Computed values

Al3GaMg2O8 (space group R3m, no. 160) by r2SCAN => lattice parameter a 5.723 Å, c-axis lattice parameter 14.16 Å
Ta3CN2 (space group P-6m2) by vdW-DF3-opt2 => density of states within about 0.4 eV of the Fermi energy 0.380 states/eV per atom